DFT results

- NdN (space group #225): HSE06 magnetization M 1.50 μB per atom [experimental value: saturation moment per atom = 1.55 μB (NaCl type, 0 K)]